First-principles data

DFT-PBEsol run on CuLi2Sb in Fm-3m, No. 225 finished: lowest optical phonon at the zone centre (negative if imaginary) = 81.72 cm⁻¹
DFT-PBE run on BaPtAs in P213 finished: volume = 26.8 Å³ per atom
WC run on LiCo6N4 in P-6m2, No. 187 (remark: doubtful: it includes the strain energy of another functional's geometry) finished: energy of formation = 0.20 eV per atom
PBE+D3(BJ) run on TaMo3S6Se2 in Pm, No. 6, +1% biaxial strain in the (001) plane finished: volume = 18.5 Å³ per atom
HSEsol run on ordered Ge0.75Si0.25 in P-6m2, No. 187, +3% uniaxial strain along [0001] finished: theoretical smallest direct gap = 1.060 eV
rSCAN run on Fe4PbSi3 in R3, No. 146 finished: net moment = 0.75 μB per atom
DFT-PBE run on zinc-blende ZnSe in F-43m, No. 216 finished: energy of formation = -0.71 eV per atom [expt.: formation enthalpy = -163 kJ/mol (298 K)]
PBE+U run on Mg2GdAg9 in P6_3/mmc, No. 194 finished: net moment = 0.00 μB per atom
rigid-ion Morse (force field) run on GeSi3O8 in C2/m, +2% uniaxial strain along [001], other dimensions held finished: energy relative to the unstrained cell = 4.655 meV/atom, uniaxial stress, positive in tension = 8.402 GPa
DFT-PBEsol run on Pt4AlTlP3I3 in P3m1, No. 156, -3% uniaxial strain along [0001] finished: mean transverse strain = 0.870 %
LAK run on BaSrHf2O6 in P4/mmm finished: theoretical smallest direct gap = 4.822 eV
r2SCAN+rVV10 run on trigonal Se finished: shear modulus (Hill average) = 11.41 GPa, Young's modulus (Hill average) = 28.92 GPa, energy relative to the P3121 structure = -0.01 meV/atom [expt.: shear modulus = 9 GPa, Young's modulus = 24 GPa]